Computed values

## Zr3FeCu (C2/m), (100) surface, 3.9 Å film
r²SCAN results
average nearest-neighbor distance: 2.502 Å
z_max − z_min of the slab's atomic positions: 2.753 Å
shortest nearest-neighbor distance: 2.378 Å